First-principles data

Compound  Case  Method  Remark  Standard Gibbs energy change at 25 °C [kJ mol⁻¹]
aqueous conversion of [Ti(NH3)(H2O)5]³⁺ (octahedral, doublet) to [Ti(NH3)(H2O)6]³⁺ (pentagonal bipyramidal, doublet)  water gained or lost referenced to the liquid  r²SCAN-D4/SMD//B3LYP-D4 with no outer waters  not checked against measurements  21.1
aqueous conversion of [Cu(HSO4)(H2O)3] (tetrahedral, singlet, ligand bound by 1 sulfuryl O, protonated at sulfuryl O) to [Cu(HSO4)(H2O)2] (T-shaped, singlet, ligand bound by 1 sulfuryl O, protonated at sulfuryl O)  balanced by liquid water; ligand, in any protonation state: sulfate  ωB97M-V/SMD//B3LYP-D4 with 12 explicit outer waters and a learned potential's vibrations  not checked against measurements; unsure by about 10 kJ/mol; a species often fell apart among outer waters  11.0
the aqueous conversion of [Mg(C2H3O2)(H2O)5]⁺ (octahedral, singlet, ligand bound by 1 carboxyl O) to [Mg(C2H3O2)(H2O)4]⁺ (octahedral, singlet, ligand bound by 2 carboxyl O)  balanced by liquid water; ligand, in any protonation state: acetate  ωB97M-V/SMD//B3LYP-D4 with no outer waters  not checked against measurements  4.0
the aqueous conversion of [CuF2(H2O)4] (octahedral, doublet) to [CuF2(H2O)3] (square pyramidal, doublet)  balanced by liquid water  ωB97M-V/SMD//B3LYP-D4 with no outer waters  not checked against measurements  -4.4